Simulation summary

r²SCAN predicts that BaNiSn (C2/m) has a G of 20.0 GPa, a Young modulus of 49.3 GPa, a transverse contraction ratio of 0.23, a theoretical density of 6.22 g/cm3, a bulk modulus B of 26.3 GPa and a universal anisotropic index of 1.9.
r²SCAN predicts that Sc3Zr2Bi3 (P63/mcm) has a G of 39.2 GPa, a Young modulus of 102 GPa, a transverse contraction ratio of 0.30, a theoretical density of 8.08 g/cm3, a bulk modulus B of 83.2 GPa and a universal anisotropic index of 0.34.
r²SCAN predicts that Cu2Cr3AsS8 (R-3m) has a G of 43.4 GPa, a Young modulus of 113 GPa, a transverse contraction ratio of 0.30, a theoretical density of 4.20 g/cm3, a bulk modulus B of 93.4 GPa and a universal anisotropic index of 0.08.
r²SCAN predicts that CaAgAu4In2 (R-3m) has a G of 12.0 GPa, a Young modulus of 33.8 GPa, a transverse contraction ratio of 0.40, a theoretical density of 11.8 g/cm3, a bulk modulus B of 39.4 GPa and a universal anisotropic index of 18.
r²SCAN predicts that Sc6SbSe3 (P21/m) has a G of 33.6 GPa, a Young modulus of 86.9 GPa, a transverse contraction ratio of 0.29, a theoretical density of 4.66 g/cm3, a bulk modulus B of 67.0 GPa and a universal anisotropic index of 1.0.
r2SCAN+rVV10 predicts that La6Bi3As2Te (C2/m) has a G of 35.0 GPa, a Young modulus of 88.0 GPa, a transverse contraction ratio of 0.26, a theoretical density of 7.19 g/cm3, a bulk modulus B of 60.4 GPa and a universal anisotropic index of 1.4.
r²SCAN gives NiPd6Zn (P4/mmm) a G of 49.3 GPa, a Young modulus of 135 GPa, a transverse contraction ratio of 0.37, a theoretical density of 11.1 g/cm3, a bulk modulus B of 176 GPa and a universal anisotropic index of 1.5.
r²SCAN gives TiCoP (Pnma) a G of 142 GPa, a Young modulus of 352 GPa, a transverse contraction ratio of 0.24, a theoretical density of 6.36 g/cm3, a bulk modulus B of 226 GPa and a universal anisotropic index of 0.07.